Calculated properties

- Ti$_{6}$Rh$_{7}$Al$_{16}$ in Fm$\bar{3}$m, cubic, Cd$_{Al}$ center (9-fold site), 1 out of 16: DFT-LDA average DOS within approximately ±0.4 eV of the Fermi level 0.621 states/eV per atom
- Rb$_{2}$BaO$_{2}$ in C2/m, monoclinic, La$_{Ba}$ center, 1 out of 7: DFT (PBEsol) calculated energy gap between occupied and unoccupied states 0.000 eV
- SrAgAl$_{2}$Si(100) slab in Imm2, orthorhombic, slab thickness = 4.2 Å: DFT-LDA work function Φ 3.66 eV
- WAlO$_{4}$(100) slab in Cmmm, orthorhombic, slab thickness = 15.9 Å: HSE06 hybrid DFT (remark: doubtful: it includes the strain energy of another functional's geometry) γ$_{surf}$ 2.33 J/m²
- LT-HfMo$_{2}$O$_{8}$: TM conduction-band effective mass 0.91 m_0
- Ta$_{3}$Mo$_{4}$Cr in P4/mmm, tetragonal, Co$_{Cr}$ center, 1 out of 4: BEEF-vdW average DOS within approximately ±0.4 eV of the Fermi level 0.657 states/eV per atom, spin polarisation in the vicinity of the Fermi level 0.87 %, net magnetic moment of the simulation cell (spin only) 1.718 Bohr magnetons, largest local spin magnetic moment μ$_{spin}$ 1.361 Bohr magnetons
- MgPt$_{3}$O$_{6}$ in Cmmm, orthorhombic, Li$_{Mg}$ center, 1 out of 4: AM05 (remark: doubtful) net magnetic moment of the simulation cell (spin only) 0.004 Bohr magnetons, largest local spin magnetic moment μ$_{spin}$ 0.001 Bohr magnetons
- argutite (GeO$_{2}$), (100) slab, slab thickness = 6.6 Å: r2SCAN meta-GGA ionisation energy 8.89 eV
- Sc$_{2}$InN$_{3}$ in Pmmn, orthorhombic: HSE06 hybrid DFT calculated smallest direct gap 2.121 eV
- B4P3As in P3m1, (11-20) surface, 8.1 Å film: rSCAN (remark: doubtful: it includes the strain energy of another functional's geometry) γ$_{surf}$ 1.58 J/m²
- CoB in Pnma, orthorhombic: PBEsol+DMFT max. long-lived d moment (PM state) 0.000 Bohr magnetons, largest instantaneous d-shell magnetic moment 1.404 Bohr magnetons, quasiparticle mass renormalization 1.286
- Zr$_{3}$SSe$_{5}$ in P31m, trigonal, free-standing 2D crystal, 2 ML: r2SCAN-L ionisation energy 5.88 eV